formula	space group	system	method	remark	result	experimental value
orthorhombic CuBi	Pmma	+1% biaxial strain in the (001) plane	r²SCAN+D3(BJ)	doubtful	DOS within ~0.2 eV of EF 0.317 states/eV per atom	-
cubic CrC	Fm-3m	-	MACE-MPA-0 (machine-learned potential)	-	bulk modulus B0 350 GPa	-
monoclinic Sb2WO6	C2/m	-	PBEsol	-	mass density 7.040 g/cm^3; nearest-neighbor distance averaged over all atoms 1.962 Å; a-axis lattice constant 16.54 Å; lattice parameter b 3.713 Å; unit cell dimension c 8.268 Å; angle between the a and c axes of the conventional cell 103.4 degrees	Sb2WO6 (tungstibite, P21212): density = 6.9 g/cm³ (single crystal)
orthorhombic Zr2Nb2CN3	Imm2	-	PBEsol	-	DOS within ~0.2 eV of EF 0.493 states/eV per atom	-
Sc2SeTe2	R3m	+1.2% biaxial strain in the (0001) plane	HSE06	-	calculated direct band gap 1.936 eV	-
Mn2Ir	Fd-3m	-	HSE06	-	DOS within ~0.2 eV of EF 0.678 states/eV per atom; spin polarization near the Fermi level 33.51 %; maximum site-projected spin moment 1.894 Bohr magnetons	-
Heusler TiCo2Al	Fm-3m	+3% uniaxial strain along [001]	HSE06	doubtful	calculated VBM–CBM gap 0.00 eV	-
rhombohedral W4C3	R-3m	on the lattice of V4C3	MACE-MPA-0 (machine-learned potential)	-	C44 338.6 GPa; ν (Hill average) 0.337; longitudinal wave velocity of the polycrystalline aggregate 7.631 km/s; vt (polycrystal) 3.780 km/s; Debye temperature (elastic) 589.9 K	-
orthorhombic SrCuNiP2	F222	F222 order	PBEsol+DMFT	-	long-time d-shell moment in the paramagnet (maximum over sites) 0.074 Bohr magnetons; max. d-shell μ_inst 0.955 Bohr magnetons; mass enhancement factor 1.197	-
trigonal Mo2SSe3	P3m1	-3% biaxial strain in the (0001) plane	r²SCAN+D3(BJ)	-	V/N 18.9 A^3/atom	-
trigonal V6CrGe	P-3	-	PET-OMat-S (machine-learned potential)	-	formation energy per atom -0.20 eV atom⁻¹	-
monoclinic MgZnSn2As4	C2	-	HSE06	-	calculated VBM–CBM gap 0.96 eV	-
monoclinic C8H8BrNO2	P21	+2.25% shear strain between [100] and [010]	r²SCAN+D3(BJ)	-	nearest-neighbor distance averaged over all atoms 1.185 Å; shortest O–neighbor distance in the first coordination shell 1.227 Å; maximum first-shell O–neighbour separation r_max 1.437 Å	-
hexagonal CdCeCu2	P63/mmc	-	MS1	-	maximum site-projected spin moment 0.767 Bohr magnetons	-
tetragonal Cs2FeBrF6	I4/mmm	+1.2% uniaxial strain along [110]	PBEsol	-	magnetization M 0.50 Bohr magnetons per atom	-
orthorhombic YPd2Zn	Pmma	-	PET-OMAD-S (machine-learned potential)	-	formation energy per atom -0.68 eV atom⁻¹	-